Calculated properties

r²SCAN+rVV10 gives a wurtzite Al₀.₆₇Sc₀.₃₃N(0001) capacitor with short-circuited Pt(110) electrodes (8 cation planes thick, ordered alloy with zigzag chains of the rarer cation, fcc Pt strained to fit the film, abrupt single-domain model, at the interface that the polarization points toward) (remark: not checked against measurements; the electrode is strained by up to 6.5%) an areal density of N(film)–Pt(electrode) contacts of 2.4 per nm², a d_min(N_film–Pt_electrode) of 2.34 Å, a mean interfacial bond length between film N and electrode Pt of 2.34 Å, an areal density of Al(film)–Pt(electrode) contacts of 14.5 per nm², a d_min(Al_film–Pt_electrode) of 2.53 Å and a mean interfacial bond length between film Al and electrode Pt of 2.68 Å.